DFT results

hexagonal Fe2B (space group P-62m, #189)
functional: r²SCAN
E_f: -0.17 eV atom⁻¹
lab value: Fe2B (tetragonal, I4/mcm): formation enthalpy = -71.2 kJ/mol

orthorhombic Hf2TiO6 (space group P2_12_12_1, #19), (1 2 0)-oriented surface
functional: r²SCAN
remark: perhaps lowered by a distortion
surface energy: 1.00 J/m^2

rhombohedral LiSbO3 (space group R3c, #161)
functional: r²SCAN
bulk modulus B: 151 GPa

tetragonal Pt2Ge (space group I4/mmm, #139)
functional: RPBE
RPBE ΔE_ads(*H): -0.32 eV

hexagonal KZnAs (space group P6_3/mmc, #194)
functional: r²SCAN
bulk modulus B: 36 GPa

KIrPtSi2 (space group I-4m2)
functional: r²SCAN
E_f: -0.56 eV atom⁻¹

La2AlN3 (space group C2/c), neutral N vacancy, N-rich
functional: r²SCAN
E_f: 3.64 eV

Cr2MoO6 (space group P42/mnm)
functional: r²SCAN+U
E_f: -2.17 eV atom⁻¹

PbV2O7 (space group P-31c)
functional: r²SCAN
theoretical band-gap energy: 2.69 eV

ZrPb (space group Cmcm)
functional: r²SCAN
E_f: -0.20 eV atom⁻¹

monoclinic NaBiSiO5 (space group C2/c, #15)
functional: r²SCAN
E_f: -1.92 eV atom⁻¹

monoclinic PbTa7O19 (space group P2, #3)
functional: r²SCAN
bulk modulus B: 186 GPa

Zr2O3(TeO3) (space group P21)
functional: HSE06
theoretical minimum direct band gap: 4.67 eV

monoclinic (VO)2(SeO3)3 (space group P2_1/c, #14)
functional: r²SCAN
self-trapped hole level depth: 1.68 eV
self-trapping energy E_ST of a hole: 0.66 eV

L10 FePd (space group P4/mmm), (101) surface
functional: r²SCAN
surface energy: 1.79 J/m^2

orthorhombic ScCo2RuB2 (space group Cmmm, #65)
functional: r²SCAN
bulk modulus B: 226 GPa